Simulation summary

[r2SCAN+rVV10] ordered PtGe0.5Si0.5, (100) film, about 10 Å thick ({110} on the underlying tetragonal axes), with Sn for the outermost Ge: electronic density of states near the Fermi level (within about 0.2 eV) = 0.228 states/eV per atom
[GGA-PBEsol] As2 Pt1(001) slab (space group C2/m), 11.0 Å film: electronic density of states near the Fermi level (within about 0.2 eV) = 0.422 states/eV per atom
[GGA-PBEsol] Ge1 Si5 W3(010) slab (space group Fmm2), 6.8 Å film: electronic density of states near the Fermi level (within about 0.2 eV) = 0.693 states/eV per atom
[GGA-PBEsol] TaNbC2 (space group P-6m2), (11-20) surface, 7.4 Å film: electronic density of states near the Fermi level (within about 0.2 eV) = 0.523 states/eV per atom
[rev-vdW-DF2] Nb1 Se1 Te1 (space group P63mc), sheet, 1 layer: electronic density of states near the Fermi level (within about 0.2 eV) = 1.049 states/eV per atom
[RPBE] C1 O1 Ti2(11-20) slab (space group R-3m), 6.0 Å film: electronic density of states near the Fermi level (within about 0.2 eV) = 0.569 states/eV per atom
[GGA-PBE] Sc, (111) film, about 8 Å thick: electronic density of states near the Fermi level (within about 0.2 eV) = 2.412 states/eV per atom
[DFT-LDA] Mo3 Nb1 Ta1 Ti1(010) slab (space group Cmm2), 6.8 Å film: electronic density of states near the Fermi level (within about 0.2 eV) = 1.188 states/eV per atom
[GGA-PBE] B27 TiSi(100) slab, 9.7 Å film: electronic density of states near the Fermi level (within about 0.2 eV) = 0.558 states/eV per atom
[GGA-PBE] C1 N1 Ti2(10-10) slab (space group R-3m), 3.5 Å film: electronic density of states near the Fermi level (within about 0.2 eV) = 0.367 states/eV per atom
[GGA-PBE] TiSb2 (space group I4/mcm) (remark: doubtful): electronic density of states near the Fermi level (within about 0.2 eV) = 0.300 states/eV per atom
[DFT-LDA] NbW2 (space group Fmmm), (010) surface, 11.4 Å film: electronic density of states near the Fermi level (within about 0.2 eV) = 0.801 states/eV per atom